Computed values

[r2SCAN+rVV10] a free-standing (001) film of 4 cation layers cut from polar orthorhombic (Pca21) Hf0.5Zr0.5O2, polar axis c, Hf and Zr in alternate planes, with 1 × (OH⁻ added on the positive face and H⁺ added on the negative face) per 26 Å² cell (remark: not checked against measurements): mean cation Bader charge in cation layer 1 (counted from the polarization's positive face) = 2.63 e, mean cation Bader charge in cation layer 2 (counted from the polarization's positive face) = 2.67 e, mean cation Bader charge in cation layer 3 (counted from the polarization's positive face) = 2.67 e, mean cation Bader charge in cation layer 4 (counted from the polarization's positive face) = 2.62 e
[r2SCAN+rVV10] unsupported 8-cation-layer HfO2 (-101) slab cleaved from the monoclinic P21/c phase, each face losing 1 O per 35 Å² and gaining 2 F for every O lost (remark: not checked against measurements): mean cation Bader charge in cation layer 1 (counted from the surface, mean of both faces) = 2.67 e, mean cation Bader charge in cation layer 2 (counted from the surface, mean of both faces) = 2.66 e, mean cation Bader charge in cation layer 3 (counted from the surface, mean of both faces) = 2.65 e, mean cation Bader charge in cation layer 4 (counted from the surface, mean of both faces) = 2.65 e
[r2SCAN+rVV10] unsupported 8-cation-layer ZrO2 (011) slab cleaved from the monoclinic P21/c phase, 38 Å² surface cell, 3 HF added to each of the top and bottom faces (remark: not checked against measurements): mean cation Bader charge in cation layer 1 (counted from the surface, mean of both faces) = 2.74 e, mean cation Bader charge in cation layer 2 (counted from the surface, mean of both faces) = 2.68 e, mean cation Bader charge in cation layer 3 (counted from the surface, mean of both faces) = 2.67 e, mean cation Bader charge in cation layer 4 (counted from the surface, mean of both faces) = 2.67 e